formula  system  functional  remark  trap energy E_T − E_V for the +2/+1 transition, with respect to the a-ZrO2 valence band [eV]
O vacancy in the vicinity of the a-Al2O3/a-ZrO2 interface  5.4 Å into the amorphous ZrO2 from interface 1  TASK  one site in one model; a metastable level in HSE06; the glass itself may hold the carrier; a lower structure may be missing; the same calculation in HSE06 missed its lab check  3.69